First-principles data

## antimonselite (Sb₂Se₃), Cu_Sb, Wyckoff position 4c, coordinated by 5 Se at an average distance of 2.84 Å
r²SCAN+rVV10 results
remark: this charge state isn't settled
nearest-neighbour Cu–Se distance, charge state +2: 2.41 Å
displacement of Cu from the lattice site in charge state +2: 1.77 Å
nearest-neighbour Cu–Se distance, charge state -1: 2.38 Å
displacement of Cu from the lattice site in charge state -1: 0.72 Å
nearest-neighbour Cu–Se distance, charge state -2: 2.33 Å
displacement of Cu from the lattice site in charge state -2: 1.19 Å